DFT results

formula & case & theory & remark & result \\
\hline
amorphous SiO2 with 4.1 OH groups/nm² & N atom (in C6H20AlN3; bonded to 2 C and Al) of reacted Al(NMe2)3 (turned into C6H20AlN3 (with H2 from the slab, on O)), adsorbed at an areal density of 0.69/nm² & PBEsol ΔSCF on r2SCAN+rVV10 geometries & its lab check passed, but had no case like this; one small patch, and a learned potential made the glass; the surface is metastable, as it has a lower form; other products may be lower & N 1s core-level binding energy (CLBE, from the surface's pre-adsorption vacuum level, aligned to one measured peak) 403.76 eV \\
β-Si3N4(0001) with 6.0 NH2 and 6.0 NH per nm² & surface N atom (bonded to 2 Si, and to Hf of the adsorbate; 1.5 Å below the adsorbate-free surface's top heavy atom) beside the adsorbed product of the step N-H* + HfI4 → N-HfI3* + HI, coverage 0.67 per nm² & PBEsol ΔSCF on r2SCAN+rVV10 geometries & its lab check passed, but had no case like this; the product may have lower forms & N 1s core-level binding energy (CLBE, from the surface's pre-adsorption vacuum level, aligned to one measured peak) 400.10 eV; N 1s binding energy shift relative to the substrate peak -0.45 eV \\
hydroxylated monoclinic HfO2(-111), with 2.3 terminal OH and 2.3 bridging OH per nm² & N atom (in C4H11HfN2; bonded to 2 C and Hf, and to Hf of the surface; N-C 1.47 to 1.48 Å, N-Hf 2.16 Å, N-surface Hf 2.55 Å) of the adsorbed product of the step O-Hf(NMe2)3* → O-Hf(NMe2)(NMeCH2)* + HNMe2 (earlier: Hf(NMe2)4 binds at O-H and loses NMe2 as HNMe2), coverage 0.76 per nm² & PBEsol ΔSCF on r2SCAN+rVV10 geometries & its lab check passed, but had no case like this; the product may have lower forms & N 1s core-level binding energy (CLBE, from the surface's pre-adsorption vacuum level, aligned to one measured peak) 403.49 eV \\
clean Ru(0001) surface & N atom (in C8H20N2Si; bonded to 2 C and Si) of reacted SiH2(NEt2)2 (split into C8H20N2Si (on Ru) and 2 × H (on Ru)), adsorbed at an areal density of 0.63/nm² & PBEsol ΔSCF on r2SCAN+rVV10 geometries & its lab check passed, but had no case like this; other products may be lower & N 1s core-level binding energy relative to EF (calibrated against one experimental peak) 398.20 eV \\
adsorbate-free Si(100) with buckled Si-Si dimers in a p(2×2) arrangement & N atom (bonded to 2 C and Ta, and to Si of the surface; N-C 1.49 to 1.50 Å, N-Ta 2.18 Å, N-surface Si 2.00 Å) of intact adsorbed Ta(NMe2)5, adsorbed at an areal density of 0.85/nm² & HSE06 ΔSCF on r2SCAN+rVV10 geometries & its lab check passed, but had no case like this; partly dissociated, with a bond stretched by over 18%; at best metastable, as a reacted form is lower & N 1s core-level binding energy (CLBE, from the surface's pre-adsorption vacuum level, aligned to one measured peak) 405.58 eV \\
amorphous Si2N2O with 1.7 NH2, 3.4 OH and 3.4 NH per nm² & surface N atom (bonded to H and 2 Si; 1.9 Å below the surface's top heavy atom; one of 3 alike) & PBEsol ΔSCF on r2SCAN+rVV10 geometries & its lab check passed, but had no case like this; one small patch, and a learned potential made the glass; the surface is metastable, as it has a lower form & EB(N 1s) (E_vac = 0, calibrated to one experimental line) 402.59 eV; N 1s binding energy shift relative to the substrate peak 0.29 eV \\
TiN(111) with a complete NH monolayer at the would-be N positions & surface N atom (bonded to 3 Ti, and to Hf of the adsorbate; level with the adsorbate-free surface's top heavy atom) beside the adsorbed product of the step N-H* + Hf(NMe2)4 → N-Hf(NMe2)3* + HNMe2, adsorbed at an areal density of 1.08/nm² & PBEsol ΔSCF on r2SCAN+rVV10 geometries & its lab check passed, but had no case like this; an idealized termination; the product may have lower forms & N 1s core-level binding energy relative to EF (calibrated against one experimental peak) 396.10 eV; N 1s binding energy shift relative to the substrate peak -1.33 eV \\
Mo(110)-(2×1) with 0.5 ML of O in threefold hollow sites & N atom (bonded to 3 C; one of 2 alike) of intact adsorbed 1,3-dimethylimidazol-2-ylidene, adsorbed at an areal density of 0.89/nm² & RPBE ΔSCF on r2SCAN+rVV10 geometries & its lab check passed, but had no case like this & N 1s core-level binding energy relative to EF (calibrated against one experimental peak) 400.65 eV \\
AlN(0001) with 75% NH2 and 25% NH3 on the top-layer Al sites & surface N atom (bonded to 2 H and Al, and to B of the adsorbate; donating 3 H bonds to N; 0.2 Å above the adsorbate-free surface's top heavy atom) beside intact adsorbed BCl3, adsorbed at an areal density of 1.00/nm² & PBEsol ΔSCF on r2SCAN+rVV10 geometries & its lab check passed, but had no case like this; the slab has an unscreened polarization field; the slab's own field lowers the top's lines by roughly 0.55 eV against the substrate's & N 1s core-level binding energy (CLBE, from the surface's pre-adsorption vacuum level, aligned to one measured peak) 402.67 eV; N 1s binding energy shift relative to the substrate peak 1.83 eV \\
Ir(111)-(2×2) with 0.25 ML of O in fcc sites & N atom (bonded to 2 C and Ta; N-C 1.45 to 1.46 Å, N-Ta 2.04 Å; one of 2 alike) of intact adsorbed Ta(NMe2)5, adsorbed at an areal density of 0.98/nm² & r2SCAN ΔSCF on r2SCAN+rVV10 geometries & its lab check passed, but had no case like this; at best metastable, as a reacted form is lower; the hole is probably overscreened in this small cell & N 1s core-level binding energy relative to EF (calibrated against one experimental peak) 397.67 eV \\